| compound | case | method | remark | result |
|---|---|---|---|---|
| the reaction hfac* + CH3CH2OH* → Hhfac* + CH3CH2O* on Ru(0001) | Hhfac: hexafluoroacetylacetone (enol), hfac: hexafluoroacetylacetonate | harmonic transition-state theory on optB88-vdW//rev-vdW-DF2 | the same calculation in rev-vdW-DF2 missed its lab check on barriers; a lower minimum lies just before the saddle; no saddle was found on the path | lg(kf/s⁻¹) at 200 °C, site-normalised, unit coverages 11.8; lg(kf/s⁻¹) at 300 °C, site-normalised, unit coverages 11.9; lg(kf/s⁻¹) at 400 °C, site-normalised, unit coverages 12.0 |
| amorphous indium gallium oxide with an atomic In:Ga ratio of 1:1 | O atom (bonded to 2 In and 1 Ga; 3.68 Å from the defect) at an O vacancy holding two H (charge 0; as two H on metals; the missing O was bonded to 2 In and 1 Ga; nearest metals Ga at 1.9 Å, In at 2.1 Å, In at 2.2 Å, Ga at 3.6 Å and In at 3.7 Å) | HSE06 on r2SCAN geometries | such values missed their lab check; a learned potential made the glass | electric quadrupole coupling constant C_Q of the O-17 nucleus 6.73 MHz |
| an isolated pair of neutral Mg and Rb atoms | lowest electronic state found, relative to the separate atoms | scalar-relativistic r2SCAN | not checked against measurements | interatomic potential at 3 Å 0.405 eV; interatomic potential at 3.25 Å 0.097 eV; interatomic potential at 3.5 Å -0.071 eV |
| the reaction CHNH* → HCN* + H* on Al-terminated θ-CuAl2(001) | - | harmonic transition-state theory on RPBE//rev-vdW-DF2 | - | decadic logarithm of the forward rate coefficient in s⁻¹ at 200 °C -2.8; decadic logarithm of the forward rate coefficient in s⁻¹ at 300 °C 0.0; decadic logarithm of the forward rate coefficient in s⁻¹ at 400 °C 2.0 |